Calculated properties

orthorhombic C2 Ge3 Si4 Sn1 (Imm2, no. 44) / LDA (remark: doubtful: it includes the strain energy of another functional's geometry) / ΔE<sub>mix</sub> vs. Imm2 SnSi<sub>4</sub>Ge<sub>5</sub> and Imm2 SnSi<sub>4</sub>C<sub>5</sub>: 268.6 meV per atom